First-principles data

formula & space group & method & result \\
\hline
IrLaSr2Y & P4/mmm, No. 123 & BLYP & DOS within ~0.2 eV of E_F 1.090 states/eV per atom \\
AsNiTe & Pmn2_1, No. 31 & PBEsol+DMFT & maximum PM-phase persistent d-shell moment 0.096 μ_B; maximum instantaneous local moment of a d shell 1.021 μ_B; mass enhancement m*/m 1.183 \\
Ba2CaSnTe4 & P2/m, No. 10 & AM05 & formation energy per atom -1.32 eV/atom \\
PdAuNiSn & P3m1 & r²SCAN & DOS within ~0.2 eV of E_F 0.456 states/eV per atom; mean Fermi velocity ⟨v_F⟩ 5.115 10⁵ m/s; free-carrier plasma energy averaged over all directions 4.849 eV; Drude plasma frequency for light polarized in the basal plane 5.056 eV; Drude ħω_p (c-axis component) 4.404 eV; ⟨ρλ⟩ (orientational average) 12.50 10⁻¹⁶ Ω m² \\